DFT results

## Pb3SnTe2S2 (space group P4/mmm, #123)
MACE-MPA-0 (machine-learned potential) results
remark: doubtful: the cell and its end members may not have kept one structure
mixing enthalpy with respect to P4/mmm Pb3SnS4 and P4/mmm Pb3SnTe4: 72.01 meV per atom